Computed values

Cd2Zn3S3Se2 in R3m / PBEsol / CBM effective mass: 0.11 m_e
CAl4Cl6O in R3m / r2SCAN+D3(BJ) / CBM effective mass: 1.59 m_e
Sn3Si3N8 in C2, +1.5% axial strain in the [001] direction / PBEsol / CBM effective mass: 0.25 m_e
C6H14S5 in C2, external pressure of 3 GPa / HSE06+D3 / CBM effective mass: 1.01 m_e
Cs3KF4 in R3m / PBEsol / CBM effective mass: 0.45 m_e
ScIn3AlN5 in Imm2 / PBEsol / CBM effective mass: 0.12 m_e
Ag4AlGa3S8 in C2 / PBEsol / CBM effective mass: 0.15 m_e
SrTa2O6 in P-31m, (10-10) biaxial strain, ε = +2.4% / HSE06 (remark: doubtful) / CBM effective mass: 1.46 m_e